DFT results

We ran r2SCAN+rVV10 on the reaction O-Fe(iPr-amd)* + HCOOH → O-Fe(O2CH)* + HiPr-amd (co-reactant's ligand exchange; following O-H* + Fe(iPr-amd)2 → O-Fe(iPr-amd)* + HiPr-amd; the grafted Fe is bonded to one O and one OH of the surface; iPr-amd = N,N'-diisopropylacetamidinato) on α-cristobalite SiO2(101) with 4.9 single silanols per nm² (1.63 nm² cell) and found that its length of the new Fe-O bond in the product is 2.10 Å.